- CaF2-type PtAl₂, (111) face, thickness t = 13.6 Å: MEAM (force field) surface formation energy 0.56 J m-2